Simulation summary

At the vdW-DF2 level, MgCp2 adsorbed on bare Ir(111) (coverage 0.98 per nm², intact) (remark: partly dissociated, with a bond stretched by over 18%) shows a shortest bond from adsorbate Mg to surface Ir of 2.72 Å. According to r²SCAN+rVV10, monolayer MoS2, after adsorbing 1.4 H per nm² (1.40 nm² cell) has a number of broken back bonds in the cell of 0.0. According to PBEsol, O-deficient orthorhombic Pca2_1 HfO2 with uncompensated vacancies on 3.12% of the O sites ((111) film at +2% biaxial strain, Hf32O62 cell) (remark: not checked against measurements) has a lattice constant a of 5.273 Å, a lattice constant b of 5.059 Å and a lattice constant c of 5.055 Å. At the r²SCAN+rVV10 level, one Ta atom on free-standing monolayer 1T-PtS2 with two S vacancies, one in each face and as close as they can be (remark: this method missed its lab check; the empty opening is metastable; a lower state that displaces an atom of the sheet isn't counted) shows a binding energy (at its deepest site, against the free atom, positive if bound) of 8.58 eV and an energy relative to bulk Ta (at its deepest site) of -0.28 eV. According to PBEsol, Y-doped wurtzite Zn0.67Mg0.33O with Y on 8.33% of cation sites and charge-compensating vacancies on 4.17% of cation sites (stress-free, one quasi-random Zn26Mg16Y4O48 cell, single domain) (remark: not checked against measurements) has a piezoelectric constant e33 of 1.52 C/m², a piezoelectric constant e31 of -0.76 C/m², a piezoelectric constant e15 of -0.55 C/m² and a piezoelectric constant e31,f of a clamped film of -1.68 C/m². At the HSE06 (partly with r²SCAN force constants) + T-matrix and Boltzmann transport level, Ga incorporated on the Al sublattice in B3 aluminum phosphide (neutral, 1e20 defects/cm³, 300 K, relaxation-time approximation) (remark: the same calculation in r2SCAN missed its lab check) shows a phonon frequency (below which 50% of the heat is carried) of 2.6 THz and a phonon mean free path (below which 50% of the heat is carried) of 140 nm. At the HSE06 level, O-vacancy defect near the interface of an amorphous Al2O3 film on amorphous InGa3Zn2O8 (5.2 Å into the amorphous Al2O3 from interface 1, total charge +2, reaction: H in the O vacancy + H on a nearby anion → the vacancy + H2) (remark: one path at one site in one model; the H2 is bound to the site; the products have a lower arrangement; not checked against measurements) shows a reverse barrier of 0.09 eV. At the r2SCAN level, a Zn atom (with a share of the trapped electrons; neighbours O at 1.97, 2.04 and 2.12 Å; nearest metal Ga at 2.42 Å; 1.68 Å from the defect) at an O vacancy (charge 0; the missing O was bonded to 1 In, 1 Ga and 1 Zn; nearest metals Zn at 1.7 Å, Ga at 1.7 Å, In at 2.5 Å, Ga at 2.6 Å and In at 2.9 Å) in glassy InGaZnO4 (remark: not checked against measurements; a learned potential made the glass; includes a lasting rearrangement of the glass; with the core hole its sign may differ) shows an initial-state Zn 1s binding-energy shift (relative to its element's mean in the defect-free film) of 0.41 eV and an initial-state Zn 1s binding-energy shift (relative to the same atom without the defect) of 0.29 eV. At the PBEsol (partly with r²SCAN force constants) + T-matrix and Boltzmann transport level, Fe on B's site in BN [F-43m] (charge +1, no free-carrier scattering, 1e20 defects/cm³) (remark: the same calculation in r2SCAN missed its lab check on dopants that give free carriers; the defect's scattering is probably a little low; from a small supercell, whose images affect the defect strongly) shows a lattice thermal conductivity at 300 K (with only the defect's force-constant change) of 544 W/(m K). At the HSE06 level, the N dopant at the O site of amorphous In-Zn-O with cation ratio In:Zn = 1:3 (at an O site originally bonded to Zn at 1.95 Å, Zn at 1.98 Å, Zn at 2.01 Å, In at 2.22 Å, Fermi level at the conduction band minimum, against ½N2 and ½O2) (remark: a learned potential made the glass; not checked against measurements, and a related check on crystals missed; a single hole may be bound too weakly; one site in one model) shows a formation energy (charge 0) of 4.78 eV. According to B3LYP-D4/C-PCM with no outer waters, the [Ga(NO3)2(H2O)4]⁺ cation in water (octahedral, singlet, ligand bound by 2 O; ligand, in any protonation state: nitrate) has a highest harmonic wavenumber of 3785 cm-1. At the B3LYP-D4/C-PCM level, the first intermediate in the aqueous cleavage of the Si-O bond of SiF2-O in the ring SiF2O(SiH2O)4 (a cluster model of SiO2) by F⁻ (3 further explicit waters, etchant at 1 mol/L, associative path; at this point: adduct) shows a Si-O distance (bond to the leaving group) of 1.657 Å. According to r²SCAN+rVV10//rev-vdW-DF2, the reaction NH3* → NH2* + H* on Si-terminated NbSi2(10-12) (remark: not checked against measurements) has a reaction energy (each species adsorbed separately) of -0.95 eV. At the r²SCAN+rVV10//rev-vdW-DF2 level, AlH3Cl(a) → AlH3(a) + Cl(a) on the Cu(111) facet (remark: the same calculation in rev-vdW-DF2 missed its lab check) shows an activation barrier from the adsorbed reactant of 0.57 eV. According to r²SCAN+rVV10//rev-vdW-DF2, the TaN(10-11) surface reaction CH3NCH2* → CH3NCH* + H* (ε phase, N-terminated slab) (remark: the same calculation in rev-vdW-DF2 missed its lab check) has an activation barrier from the adsorbed reactant of 0.53 eV and an energy of the transition state relative to the gas-phase reactant of -3.05 eV. At the ωB97M-V/SMD//B3LYP-D4 level, the aqueous cleavage of the Si-O bond of Si(SiH3)3-OH (a cluster model of silicon) by F⁻ (3 further explicit waters, etchant at 1 mol/L, associative path) (remark: this method missed its lab check) shows a Gibbs energy of the reactant complex relative to the separated reactants (25 °C) of 19.8 kJ/mol, a Gibbs energy of the first transition state relative to the separated reactants (Si-F forms, 25 °C) of 44.1 kJ/mol, a Gibbs energy of the intermediate relative to the separated reactants (adduct, 25 °C) of 38.3 kJ/mol, a Gibbs energy of the second transition state relative to the separated reactants (Si-O breaks and 2 H transfers, 25 °C) of 79.6 kJ/mol and a Gibbs energy of the product complex relative to the separated reactants (25 °C) of 39.2 kJ/mol.